Computed values

r2SCAN predicts that YBiO2(TeO3) (Cm) has an energy of formation of -2.08 eV/atom.
r²SCAN+rVV10 predicts that rutile magnesium difluoride (P42/mnm) has an energy of formation of -3.87 eV/atom. When it is measured, the formation enthalpy is -1124.2 kJ/mol (298 K).
r2SCAN gives LiTiIr2 (Cmcm) a net moment of 0.00 μB/atom.
r2SCAN predicts that Sr2Zn5Si3 (P4mm) has a net moment of 0.00 μB/atom.